At the HSE06 with spin-orbit coupling level, HP3-SiS2 shows a DOS effective mass of electrons in the n region of 0.60 m₀ and a calculated minimum direct gap minus fundamental gap of 0.13 eV.